[DFT-PBE] TiNbSiGe (#25), +1% biaxial strain in the (001) plane: near-Fermi-level density of states (DOS, window half-width ≈ 0.2 eV) = 0.560 states/eV per atom, E(ε) − E(0) = 3.148 meV/atom, average in-plane normal stress (+ tensile, − compressive) = 3.002 GPa